First-principles data

r²SCAN predicts that the (11-20) surface of Mg2CdHgSe4 (space group P3m1) (8.6 Å film) has an electron affinity of 4.07 eV.

r2SCAN+rVV10 gives the (100) face of Ca₂MgPAs (space group Cmc2₁) (thickness t = 8.4 Å) an electron affinity of 2.91 eV.

r²SCAN predicts that the (112̄0) face of Cs₄ZnAs₂ (space group R3̄m) (thickness t = 15.4 Å) has an electron affinity of 1.61 eV.

rVV10 gives an isolated sheet of AlPSe₃ (space group R3) (thickness 1 layer) (remark: doubtful) an electron affinity of 4.32 eV.

HSEsol gives a (100)-oriented slab of SrZnAsF (approximately 8 Å thick, with P on the outermost As sites) an electron affinity of 2.21 eV.

HISS predicts that an isolated sheet of NiBi₂F₈ has an electron affinity of 3.68 eV.

HSEsol gives the (001) surface of RhAsTe (space group P213) (12.3 Å film) an electron affinity of 4.64 eV.

GGA-PBEsol gives the (110) face of RbAuC₂ (space group P4/mmm) (thickness t = 6.3 Å) an electron affinity of 2.59 eV.